DFT results

CoAg (R-3m, rhombohedral) ((0001) biaxial strain, ε = -0.8%) was studied in r²SCAN-L, where its magnetic moment equals 0.87 Bohr magnetons per atom. Within PBEsol+SOC, CdCoO2 (P4/nmm, tetragonal) (remark: not the ground state) is found to have a magnetic moment of 0.76 Bohr magnetons per atom.